[RPBE//rev-vdW-DF2] the reaction RuCp2* + O* → Ru(Cp)* + cyclo[CH(O)CHCHCHCH]* on Ru(0001) (remark: the path may rise further; only an estimate, as no saddle converged): activation barrier with respect to the separately adsorbed reactants = 1.43 eV
[r²SCAN with HSE06 band edges] ZrO2 (P42/nmc), S on O's site (remark: a further charge may be stable): maximum stable charge state, q_max = 6 e, lowest thermodynamically stable charge state = 0.00 e
[optB88-vdW//rev-vdW-DF2] the reaction Co(CH2CHCH2)(CO)* → Co(CO)* + CH2CHCH2* on Co/Si-terminated CoSi(100) precovered with 12.8 Si per nm², 1.17 nm² cell (remark: the same calculation in rev-vdW-DF2 missed its lab check on clean surfaces' barriers; the surface itself rearranges; the layer rearranges into a higher form than its reference, and a lower one may exist): forward barrier E_a,fwd, referenced to the adsorbed reactant = 1.02 eV, reverse activation energy relative to the separately adsorbed products = 1.80 eV, TS energy shift, covered minus clean surface, gas-referenced = 0.40 eV
[RPBE//rev-vdW-DF2] reaction Ti(N(CH3)2)Cl2* → Ti(N(CH3)2)Cl* + Cl* on Al-terminated γ-TiAl(110) (remark: may include the slab's own magnetism): forward barrier E_a,fwd, referenced to the adsorbed reactant = 0.41 eV
[r²SCAN+rVV10//rev-vdW-DF2] SiCl3 adsorbed on Si-terminated tetragonal MoSi2(112) precovered with 3.2 CH per nm², lateral cell area: 1.24 nm² (remark: the same calculation in rev-vdW-DF2 missed its lab check on clean surfaces): formation energy relative to HCl(g), SiH4(g) and H2(g) = -3.89 eV
[LC-ωPBE-D3(BJ)/SMD//B3LYP-D4] reaction Si(OH)2F-OSi(OH)3 + HF + CH3COOH (aq, Si-O cleavage, SiO2 cluster model), reactants plus 3 explicit H2O, preformed etchant complex conc. 1 M, associative mechanism (remark: this method missed its lab check): ΔG(separated reactants → reactant complex) at 25 °C = 11.3 kJ mol⁻¹, Gibbs free energy of the first transition state (Si-F bond formation) relative to the separated reactants at 25 °C = 30.6 kJ mol⁻¹, free energy of intermediate 1 (adduct) at 25 °C with respect to the separated reactants = 15.8 kJ mol⁻¹, ΔG(TS2, 2 H transfers) vs. separated reactants at 25 °C = 36.3 kJ mol⁻¹, Gibbs free energy of the second intermediate (adduct) relative to the separated reactants at 25 °C = 34.1 kJ mol⁻¹, ΔG(TS3, Si–O cleavage) vs. separated reactants at 25 °C = 41.4 kJ mol⁻¹
[HSE06+rVV10 on r²SCAN+rVV10 geometries] one Ag atom on a freestanding ML h-BN membrane with a double-vacancy (DV) defect (remark: not checked against measurements; leaving the opening costs more): through-plane migration barrier across the sheet from the landing site = 0.09 eV
[r2SCAN] ZrB2 (P6/mmm), AlB2-type structure, in shear on (11-22) along [-1-123], other stresses relaxed: elastic strain energy per atom at a shear strain of 1.4% = 1.2 meV per atom, elastic strain energy per atom at a shear strain of 3.5% = 7.4 meV per atom, elastic strain energy per atom at a shear strain of 7% = 29.6 meV per atom, elastic strain energy per atom at a shear strain of 10.5% = 66.1 meV per atom, elastic strain energy per atom at a shear strain of 14% = 116.2 meV per atom, elastic strain energy per atom at a shear strain of 17.5% = 178.9 meV per atom
[PBE0-D3(BJ)//ωB97X-D3(BJ)] gaseous RuH2Cl, name: chlorodihydridoruthenium (remark: not checked against measurements): anion vertical electron detachment energy (VEDE) = 2.33 eV
[ωB97M-V//ωB97X-D3(BJ)] gaseous Nb(O)H2, name: dihydridooxoniobium (remark: not checked against measurements): VIE = 8.41 eV, electron affinity at the fixed neutral geometry = 0.95 eV, adiabatic electron affinity (AEA) = 1.53 eV, anion vertical electron detachment energy (VEDE) = 1.91 eV
[optB88-vdW//rev-vdW-DF2] AlF(ads) on Mo(110), lateral cell area: 1.12 nm² (remark: not checked against measurements): coverage-averaged adsorption energy at 0.9/nm², per adsorbate, negative when stable = -2.48 eV, coverage-averaged adsorption energy at 7.1/nm², per adsorbate, negative when stable = -2.86 eV, coverage-averaged adsorption energy at 10.7/nm², per adsorbate, negative when stable = -2.88 eV, coverage-averaged adsorption energy at 14.3/nm², per adsorbate, negative when stable = -2.63 eV
[r²SCAN+rVV10] molybdenum adatom on tantalum (100) (remark: this method missed its lab check on metal adatoms): adatom adsorption energy, E_ads = E(slab+atom) − E(slab) − E(atom) = -5.683 eV
[harmonic transition-state theory on rev-vdW-DF2] F atom transfer from adsorbed CH3F to the Si-terminated Mo3Si(110) surface, leaving CH3* (remark: this method missed its lab check on barriers; a structure isn't fully relaxed): log₁₀ of the forward rate constant k_f (s⁻¹) at 200 °C = 4.8, log₁₀ of the forward rate constant k_f (s⁻¹) at 300 °C = 6.3, log₁₀ of the forward rate constant k_f (s⁻¹) at 400 °C = 7.4, log10 of the site-normalized backward rate constant in s⁻¹ at unit coverages, 300 °C = -10.2, log10 γ at 300 °C, γ = reaction probability per gas-surface collision = -6.2
[LAK + defect scattering theory] VSi2 (P6222), interstitial H (remark: not checked against measurements; only the initial slope, as a whole at.% may add far less): Tr(Δρ_0)/(3c) (c → 0) = 5.13 μΩ cm per at.%
[r2SCAN] cubic W (#229), uniaxial deformation normal to the (111) planes, Poisson effect suppressed: stiffness of the softest long-wavelength acoustic mode at a tensile strain of 27% = 26.7 GPa
[ωB97M-V//r²SCAN+rVV10] clean p(2×2) Ge(100) with tilted (buckled) surface dimers and adsorbed PCl3, molecularly adsorbed at 0.78 per nm² (remark: the same calculation in r2SCAN+rVV10 missed its lab check; at best metastable, as a reacted form is lower in r2SCAN+rVV10): E_ad (negative values indicate attraction to the surface) = -0.87 eV
[optB88-vdW//rev-vdW-DF2] (110) orthorhombic ZrSi2 surface (#63), outer planes as cut: Zr/Zr/Si/Si at depths of 0.0/0.8/1.3/2.0 Å, axes: 3.7 × 14.8 × 3.7 Å (remark: not checked against measurements): work function Φ = 3.63 eV [observed: ZrSi2 (Cmcm): work function = 3.95 eV]
[PBEsol ΔSCF on HSE06 geometries] HfO2/nitrided SiO2 on Si(001), mean line of the regular O atoms inside the amorphous SiO2 on the channel's lower face in a stack (remark: one small model of the interface; includes this model's interface dipole): Si-VBM-referenced O 1s binding energy E_b with single-line calibration to experiment = 532.50 eV
[RPBE//r²SCAN+rVV10] clean (100) surface of TiN, reaction MoCl5 → MoCl4* + Cl* (dissociative adsorption), lateral cell area of 1.16 nm² (remark: not checked against measurements; its electronic state is in doubt): adsorption energy before reaction, E(adsorbed) − E(separated) = -3.86 eV
[r²SCAN+rVV10] Si-rich hydrogenated amorphous silicon nitride (a-SiN:H, 13 at.% H, Si52N56H16 supercell), reaction Si-Si + H2O → Si-OH + H-Si of one molecule with one Si-Si bond, for cleavage of one 2.6 Å bond chosen for its low TS energy, with attack on Si bound to 2 N and 2 Si, the leaving-group Si joined to 1 N and 3 Si at 109°, 112° and 126° to the cleaved bond (remark: not checked against measurements; the glass is a bond-switching model): energy of the molecular precursor state relative to the gas-phase molecule plus the empty glass = -0.73 eV
[DD-r²SCAN] α-quartz SiO2, Ir_i defect, M_tot = 0 μ_B at q = +3, M_tot = 1 μ_B at q = +2, metastable state at q = +2 (remark: a lower electronic state was found; an unsure charge correction; such values missed their lab check): PL FWHM (0 K, electron capture, initial charge +3) = 0.60 eV
[r²SCAN ΔSCF on r²SCAN+rVV10 geometries] hydroxylated monoclinic HfO2(001) surface (7.6 bridging OH/nm²), surface O atom (bonded to H and 2 Hf, and to Hf of the adsorbate; 0.1 Å above the adsorbate-free surface's top heavy atom) beside the adsorbed product of the step O-H* + Hf(NMe2)4 → O-Hf(NMe2)3* + HNMe2, areal coverage of 0.95 per square nanometer (remark: its lab check passed, but had no case like this; the product may have lower forms): O 1s core-electron binding energy (CEBE) from the adsorbate-free substrate's vacuum level on a scale anchored to one measured line = 537.17 eV, O 1s core-level shift with respect to the substrate line = 1.87 eV, O 1s initial-state shift vs. the substrate line = 0.96 eV, final-state relaxation term in BE(O 1s) − BE(substrate O 1s) = 0.91 eV
[PBEsol ΔSCF on r²SCAN+rVV10 geometries] (0001)-oriented wurtzite-phase ZnO, surface-hydroxylated to 5.6 bridging OH groups/nm², surface O atom (bonded to H and 2 Zn; accepting an H bond from O, donating an H bond to O; 0.3 Å above the adsorbate-free surface's top heavy atom) beside reacted acetic acid (split into C2H3O2 (on Zn) and H (on O)), areal coverage of 0.92 per square nanometer (remark: the slab has an unscreened polarization field; the slab's own field lowers the top's lines by roughly 0.2 eV against the substrate's; other products may be lower): O 1s core-electron binding energy (CEBE) from the adsorbate-free substrate's vacuum level on a scale anchored to one measured line = 534.36 eV, O 1s core-level shift with respect to the substrate line = 0.83 eV
[PBE0-D3(BJ)//ωB97X-D3(BJ)] encounter complex of TaI5 and SiH2 preceding the gas-phase insertion that yields Ta(SiH2I)I4, in the singlet electronic state (remark: not checked against measurements): relative enthalpy at 298 K (vs. separated reactants) = -148.6 kJ mol⁻¹